Calculated properties

compound	space group	case	method	remark	result
HZO	No. 7	Co(Hf) center, polar orthorhombic phase, Hf and Zr in alternate (001) planes, charge -3, spin 1, about C1 symmetry, nucleus: Zr with 7 O at 1.97 to 2.29 Å, 3.15 Å from the atom with the most spin	r²SCAN on HSE06 geometries	not checked against measurements	quadrupole coupling eQVzz/h of ⁹¹Zr -39.4 MHz
hafnon (hafnium silicate)	-	V(Hf)-Ti(Hf), charge -1, spin 1/2, about C1 symmetry, nucleus: Si with 4 O at 1.58 to 1.66 Å, 3.21 Å from the atom with the most spin	PBEsol on HSE06 geometries	this charge is never the stable one; the isotropic part lacks core polarization	isotropic ²⁹Si hyperfine coupling a 3.73 MHz; axial ²⁹Si hyperfine coupling b (A∥ = a + 2b) -0.29 MHz
O vacancy with added H near the amorphous Al2O3/amorphous SiO2 interface	-	within non-crystalline Al2O3, 1.2 Å from interface no. 2	r²SCAN	one site in one model; a lower structure may be missing; the passivant doesn't stay bonded at the defect; includes a wider rearrangement of the stack; not checked against measurements	binding energy (positive if bound) relative to a free H atom (charge +2 before and after) 1.43 eV
adsorbed W(CO)6 on an isolated S-deficient MoS2 monolayer, one out of every 16 upper-face S atoms being absent	-	0.72 intact molecules per nm²	ωB97M-V//r²SCAN+rVV10	not checked against measurements; at best metastable, as a reacted form is lower in r2SCAN+rVV10	adsorption energy (negative if bound) -0.55 eV
Si(100)-(2×1), with one OH and one H on each dimer, and every OH on the same side of the row	-	S atom (in F2S, which has no bond to the surface; bonded to 2 F; accepting an H bond from O) of reacted SF4 (split into F2S (with no bond to the surface) and 2 × F (on Si)), coverage 0.85 per nm²	r²SCAN ΔSCF on r²SCAN+rVV10 geometries	its lab check passed, but had no case like this; the surface is metastable, as it has a lower form; other products may be lower; less sure, as electrons probably drifted into a level that the hole pulls down; a charge-transfer final state, so the main line may lie higher	core-level S 2p3/2 binding energy (from the vacuum level of the adsorbate-free surface, calibrated to one measured line) 170.40 eV
amorphous 2:1:3 indium-gallium-zinc oxide	-	Zn atom (bonded to 5 O at 1.94 to 2.16 Å), pristine, quenched model 6	HSE06 on r²SCAN geometries	such values missed their lab check; a learned potential made the glass	quadrupole coupling C_Q of ⁶⁷Zn -15.1 MHz
InGaAs2	-	lattice In atom given an initial recoil energy, ZB with CuAu ordering, 4 As nearest neighbours, 144-atom cell, 0 K, PKA direction ~3° off [100], 56° off the nearest-neighbour bond, straight-line miss distance 1.9 Å at the As atom 4.5 Å ahead, single run at 18.8 eV	PBEsol on r²SCAN geometries	not checked against measurements	potential energy over the perfect crystal's (at the trajectory's highest frame) 12.49 eV
I/Ge(100), coverage 1.6 I nm⁻², adsorbed on the clean p(2×2) buckled-dimer reconstruction	-	removal of one surface atom as GeI2(g), periodic surface cell, 1.28 nm² in area	r²SCAN+rVV10	not checked against measurements; an upper bound	removal energy (at the easiest site found, with any ligands taken from the surface) 4.22 eV
NbSi2	P6222	free-standing 0.22 nm thick (0001) film, 1 atomic layer, 300 K, current along [11-20]	r²SCAN	not checked against measurements; magnetic here, unlike the bulk, perhaps spuriously; another spin state competes	ballistic conductance per width 4.07 G₀/nm; ballistic conductance per cross-sectional area 1.44 ×10¹⁵ S/m²; ratio to the bulk's ballistic conductance per area 4.01; ratio to the bulk's conductivity (at the same constant relaxation time) 6.30; share of the ballistic conductance in the majority spin channel 30 %
zinc-blende gallium arsenide	No. 216	Li(i)-Ga(As), charge -1, C3v symmetry, local vibrational mode: the highest of 3, mainly a stretch of Ga-Li	PBEsol at r²SCAN's lattice	-	harmonic wavenumber (64-site cell, one k-point) 410 cm-1
antipolar orthorhombic (Pbca) ZrO2 with Ti on 12.5% of the cation sites	-	clamped to the polar phase's (001) plane at 0% biaxial strain, in its own lowest orientation, one quasi-random Zr28Ti4O64 cell	HSE06 on r²SCAN+rVV10 geometries	not checked against measurements	calculated band gap (counting any defect levels) 4.58 eV
α-cristobalite SiO2(101) with 4.9 single silanols per nm²	-	band of the O-H stretch of hydrogen-bonded OH bonded to Si (the higher in wavenumber of 2 such; one mode per cell) at the reacting site after the step O-H* + SiMe3(OMe) → O-SiMe2(OMe)* + CH4, 1.6 nm² cell	r²SCAN+rVV10	such values missed their lab check in r2SCAN+rVV10; the product may have lower forms	harmonic wavenumber 3559 cm-1; harmonic wavenumber with D in place of H 2595 cm-1
Pb-substituted perovskite SrTiO3 (1 Pb on Sr sites per 8 formula units)	-	stress-free, space group R3, pseudocubic axes a ≤ b ≤ c	r²SCAN+rVV10	not checked against measurements; omits the quantum motion that keeps real SrTiO3 non-polar; includes local shifts around the defects	mean polar displacement of Ti along a 0.055 Å; mean polar displacement of Ti along b 0.055 Å; mean polar displacement of Ti along c 0.055 Å
clean Cu(100)	-	Br atom (bonded to 4 Cu of the surface) of reacted HBr (split into Br (on Cu) and H (on Cu)), surface coverage 0.99 nm⁻²	RPBE ΔSCF on r²SCAN+rVV10 geometries	other products may be lower	core-level Br 3d5/2 binding energy (from the Fermi level, calibrated to one measured line) 69.25 eV
transition state for the gas-phase protolysis reaction TaH2(CH3)Cl2 + H2 → TaH3Cl2 + CH4	-	reaction path with 2S+1 = 1	ωB97X-D3(BJ)	-	Ta-C distance (breaking bond) 2.33 Å; Ta-C Mayer bond order (breaking bond) 0.70; H-H distance (breaking bond) 0.99 Å; H-H Mayer bond order (breaking bond) 0.38; Ta-H distance (forming bond) 1.87 Å; Ta-H Mayer bond order (forming bond) 0.50
aqueous conversion of [Hf(C2H4NO2)(C2H5NO2)(OH)(H2O)3]²⁺ (pentagonal bipyramidal, singlet, ligand bound by 1 amine N and 2 carboxyl O, protonated at amine N) to [Hf(C2H5NO2)2(OH)2(H2O)2]²⁺ (pentagonal bipyramidal, singlet, ligand bound by 3 carboxyl O, protonated at amine N ×2)	-	balanced by liquid water; ligand, in any protonation state: glycinate	ωB97M-V/SMD//B3LYP-D4 with no outer waters	not checked against measurements	standard Gibbs energy change at 25 °C -3.3 kJ/mol
Nb on N's site in free-standing monolayer h-BN	-	-	rev-vdW-DF2	such values missed their lab check	transition level above valence band (+2/+1) -1.94 eV; transition level relative to the vacuum level (+2/+1) -7.92 eV
bare W(110)	-	ordered monolayer of the phosphonic acid C11H26NO3P (R-PO(OH)2 → RPO3H* + ½ H2, R = 11-aminoundecyl), 3.54 molecules per nm², 1 per cell	optB88-vdW on rev-vdW-DF2 geometries	this kind of calculation missed its lab check; such changes were mostly too negative; noisy by about 0.05 eV	change in work function on coating -2.62 eV
hydroxylated m-HfO2(-111) with 2.3 terminal and 2.3 bridging OH groups per nm²	-	band of the antisymmetric C-H stretch of CH2 bonded to C and Si (mixed with the antisymmetric C-H stretch of CH2 bonded to two C; one mode per cell) at the reacting site after the step O-H* + Si(nPr)Cl3 → O-Si(nPr)Cl2* + HCl, computational cell 1.3 nm² in area	PBEsol	the product may have lower forms	mean length of the stretching bonds 1.107 Å
cubic yttrium oxide	No. 206	Zn(Y) center, charge -2, spin 1/2, on the Y site with 6 O at a mean 2.28 Å, about C1 symmetry, nucleus: O with 1 Zn at 2.07 Å and 3 Y at 2.23 to 2.30 Å, 2.07 Å from the atom with the most spin	HSE06	this charge is never the stable one	principal ¹⁷O hyperfine value (smallest in size) -53.7 MHz; principal ¹⁷O hyperfine value (middle in size) -54.3 MHz; principal ¹⁷O hyperfine value (largest in size) -86.0 MHz; core-polarization part of the isotropic ¹⁷O hyperfine coupling 8.08 MHz
SiO2-covered Si3N4	-	Si atom (bonded to 4 N at 1.70 to 1.75 Å; 2.8 Å from the defect's centre; 6.2 Å into the amorphous Si3N4 from the other interface) at interstitial Si (charge +2; 6.8 Å into the amorphous Si3N4 from the interface) in a stack	PBEsol ΔSCF on HSE06 geometries	atoms' shifts narrowly missed their lab check; one small model of the interface; includes a wider rearrangement of the stack; a bond of the stack has broken; the frozen core made Si's shifts 12% too large in test molecules	final-state (screening) part of the Si 2p shift (relative to the same atom without the defect) 0.02 eV
carbon	No. 227	S(C)-S(C), charge 0, atom: S with 1 S at 1.63 Å and 3 C at 1.72 Å, part of the defect	r²SCAN ΔSCF	such values missed their lab check, which had only other elements; one k-point can split like atoms by about 0.3 eV	core-level S 2p binding-energy shift (relative to S on C's site at charge +2) -5.23 eV; initial-state part of the S 2p shift (relative to S on C's site at charge +2) -5.07 eV; final-state (screening) part of the S 2p shift (relative to S on C's site at charge +2) -0.16 eV
ruthenium	No. 225	shear plane (111), shear direction [-1-12], remaining stresses zero	r²SCAN	-	true shear stress (at 1.4% shear strain) 2.16 GPa; true shear stress (at 3.5% shear strain) 5.40 GPa; true shear stress (at 7% shear strain) 11.3 GPa
reaction Rh(C2H4)2(acac)* → Rh(C2H4)(acac)* + C2H4* on Rh(111) precovered with 10.2 H per nm²	-	1.57 nm² cell, acac: acetylacetonate	harmonic transition-state theory on r²SCAN+rVV10//rev-vdW-DF2	the same calculation in rev-vdW-DF2 missed its lab check on clean surfaces' barriers; DFT didn't follow the whole path; the slab's lower magnetic state isn't used; may be too fast, as any rise to the separated fragments isn't counted	log10 of the forward rate constant in s⁻¹ (200 °C) 7.7; log10 of the forward rate constant in s⁻¹ (300 °C) 8.9; log10 of the forward rate constant in s⁻¹ (400 °C) 9.7; log10 of the reaction probability per collision from the gas (300 °C, if the layer doesn't block it) 0.0
RuO3(OH)* → RuO3* + OH* on Al/Ru-terminated RuAl(110)	-	-	r²SCAN+rVV10//rev-vdW-DF2	the same calculation in rev-vdW-DF2 missed its lab check; the slab's lower magnetic state isn't used; further bonds break past the saddle	activation barrier from the adsorbed reactant 0.12 eV
bare Ir(111)	-	band of the antisymmetric deformation of CH3 bonded to C (mixed with the bend of CH bonded to two C and Pt; one mode per cell) at the reacting site after the step Pt(MeCp)Me3 → Pt(MeCp)Me2* + Me*, 1.0 nm² cell	r²SCAN+rVV10	not checked against measurements; other bonds also changed, which the equation doesn't show; the product may have lower forms	infrared intensity (per cell, field normal to the surface) 0.0 km/mol
amorphous Ga-Zn oxide (Ga:Zn = 2:1)	-	13 O atoms (those within 4 Å of the defect) at an O vacancy (charge 0; the missing O was bonded to 3 Ga; nearest metals Ga at 1.5 Å, Ga at 1.9 Å, Ga at 2.2 Å, Ga at 3.1 Å and Zn at 3.4 Å)	r²SCAN	not checked against measurements; a learned potential made the glass; includes a lasting rearrangement of the glass	mean initial-state O 1s binding-energy shift (relative to the same atoms without the defect) -0.18 eV
hydroxylated anatase TiO2(001), with 4.7 terminal OH per nm²	-	recoil ejection of Ti(OH) from the surface, single-trajectory MD, 16.73 eV recoil of the whole Ti(OH) group along the outward surface normal, 4 Ti-O bonds to the surface, Ti 2.25 Å below the highest atom, 1.28 nm² cell, 0 K, departing fragment including ligands taken along by the kicked atoms and excluding any that broke off	r²SCAN molecular dynamics	-	greatest force pulling the departing fragment back 7.17 eV/Å; rise of the departing fragment at the greatest force 1.67 Å
a Si dangling bond (backed by three C) near the interface of SiO2 on the polar faces of 4H-SiC	-	0.8 Å into the 4H-SiC from interface 1, the Si face, (0001), of 4H-SiC against SiO2, total charge 0, reaction: among the atoms of Si-H + H2S, a step that breaks Si-H and S-H and forms Si-H, Si-S and O-H	HISS	one path at one site in one model; not checked against measurements	reaction energy (final less initial state) 1.04 eV
adsorbate-free InAs(110)	-	reaction H2S → SH* + H* (dissociative adsorption), slab model with a 1.57 nm² lateral cell	transition-state theory on r²SCAN+rVV10	this method missed its lab check on barriers	log10 of the rate constant of crossing the barrier in s⁻¹ (from the adsorbed state, 300 °C) 4.8; log10 of the rate constant of crossing the barrier in s⁻¹ (from the adsorbed state, 400 °C) 6.0
amorphous 4:1:1 indium-gallium-zinc oxide	-	O atom (bonded to 3 In and 1 Zn; 3.65 Å from the defect) at an O vacancy with one H 4.1 Å away (charge -1; as H on metal; the missing O was bonded to 3 In and 1 Ga; the metals nearest to the vacant site are In at 1.6 Å, In at 1.7 Å, In at 2.5 Å, In at 3.3 Å and In at 3.4 Å)	r²SCAN	such values missed their lab check; a learned potential made the glass; it may ionize in a larger cell; metals trap two of the electrons, and in HSE06 such forms are almost never as stable as charge +1	quadrupole coupling C_Q of ¹⁷O 2.49 MHz; field-gradient asymmetry η 0.35
La,Cl-codoped polar orthorhombic ZrO2 (Pca2₁) with La on 6.25% of cation sites and Cl on 3.12% of anion sites	-	zero external stress, random alloy modelled by one Zr30La2O62Cl2 SQS	HSE06 on r²SCAN+rVV10 geometries	not checked against measurements	calculated band gap (counting any defect levels) 5.30 eV